rev-vdW-DF2 gives the surface reaction N₂H₄(ads) → 2 NH₂(ads) on Ir(111) with 1.9 preadsorbed Cp ligands per nm² (simulation cell of 1.61 nm² in the surface plane) (remark: not checked against measurements; the layer rearranges into a lower form than its reference; the layer has a lower arrangement that the search missed) a reaction energy with each species adsorbed separately of -0.91 eV.
optB88-vdW//rev-vdW-DF2 predicts that the dissociation of adsorbed HCHO into adsorbed HCO and H on I-precovered Mo(110) (6.2 I atoms per nm²) (simulation cell of 1.12 nm² in the surface plane) (remark: not checked against measurements) has a reaction energy with each species adsorbed separately of -0.49 eV.
RPBE//rev-vdW-DF2 predicts that the Ni(CH₂CHCH)* → Ni* + CH₂CHCH* step on aluminum-terminated NiAl(100) (remark: this method puts whole depositions too far uphill) has a reaction energy with each species adsorbed separately of -0.01 eV.
r2SCAN+rVV10//rev-vdW-DF2 predicts that the reaction SiH2Cl2* → SiHCl2* + H* on Si-terminated MnP-type RhSi(011) (axes b < a < c) precovered with 4.4 PF3 per nm² (simulation cell of 1.58 nm² in the surface plane) (remark: not checked against measurements) has a reaction energy with each species adsorbed separately of -0.45 eV.
r2SCAN+rVV10 gives the reaction Mg-O + NH3 → Mg-NH2 + H-O of one molecule with one Mg-O bond in amorphous MgSiO3 (at one 2.09 Å bond picked as typical, with the attacked Mg bonded to 5 O, and the leaving O to 1 Si and 3 Mg at angles of 91°, 95° and 104° to the bond) (remark: this method missed its lab check on reaction energies; a learned potential made the glass; other bonds change too; the search is unsure in glasses with a metal) an energy of the product minus that of the free molecule plus the empty glass of 2.16 eV.
optB88-vdW//rev-vdW-DF2 gives the decomposition of surface-bound BH₂F to surface-bound BHF and hydrogen adatom on Rh(100) (remark: not checked against measurements) a reaction energy with each species adsorbed separately of -1.29 eV.
RPBE//rev-vdW-DF2 predicts that the dissociation of adsorbed Si₂H₆ into adsorbed SiH₃SiH₂ and H on the Br-covered, Si-terminated NbSi₂(101̄2) surface (6.5 Br nm⁻²) (simulation cell of 1.53 nm² in the surface plane) (remark: not checked against measurements; the surface itself rearranges; an adsorbed state may be short-lived; the layer rearranges into a higher form than its reference, and a lower one may exist) has a reaction energy with each species adsorbed separately of 0.25 eV.
PBE0-D3(BJ) on r2SCAN+rVV10 geometries gives the reaction Si-N + HCl → Si-Cl + H-N of one molecule with one Si-N bond in Si-rich hydrogenated amorphous silicon nitride (a-SiN:H, 13 at.% H, Si₅₂N₅₆H₁₆ supercell) (a single typical 1.71 Å bond between the attacked Si (bound to 4 N) and the leaving N (bound to 3 Si, angles to the bond 105° and 117°)) (remark: the same calculation in r2SCAN+rVV10 missed its lab check on reaction energies; the glass is a bond-switching model; the attacked bond doesn't fully break) an energy of the product minus that of the free molecule plus the empty glass of 0.76 eV.
rev-vdW-DF2//r2SCAN+rVV10 predicts that the reaction Cl* + H* → HCl(g) (recombinative desorption) at two bonded surface atoms (C-Cl and C-H) on diamond (110) (H-terminated apart from the reacting site) (1.07 nm² slab cell) (remark: not checked against measurements) has a reaction energy to the separated products of 2.35 eV, an energy of reaction to the adsorbed products (desorption not included) of 2.16 eV and a product desorption energy of 0.19 eV.
optB88-vdW//rev-vdW-DF2 predicts that the decomposition of surface-bound SiF₂ to surface-bound SiF and fluorine adatom on Pt(111) (remark: not checked against measurements) has a reaction energy with each species adsorbed separately of 1.72 eV.
rev-vdW-DF2//r2SCAN+rVV10 predicts that the reaction O-H* + O-Ti(C5H5)(NMe2)2* → (O)2Ti(C5H5)(NMe2)* + HNMe2 (later ligand exchange; following O-H* + TiCp(NMe2)3 → O-Ti(C5H5)(NMe2)2* + HNMe2; the grafted Ti is bonded to one O of the surface) on a-SiO₂ at a surface coverage of 4.1 OH/nm² (periodic cell with a 1.45 nm² cross section) (remark: not checked against measurements; one patch of a glass that a learned potential made) has a reaction energy to the separated products of 0.12 eV, a ΔE_rxn to the separated products at the best site found of 0.02 eV, an energy change to the adsorbed products, before desorption of -0.33 eV and a gaseous product desorption energy of 0.45 eV.
optB88-vdW//rev-vdW-DF2 gives the reaction Ru(chd)(CO)3* + O* → Ru(CO)3* + cyclo[CH(O)CH2CH2CHCHCH]* on Ru(10-11) (chd: 1,3-cyclohexadiene) (remark: this method puts whole depositions too far uphill; a ligand is bound by another atom than usual) a reaction energy with each species adsorbed separately of 0.55 eV.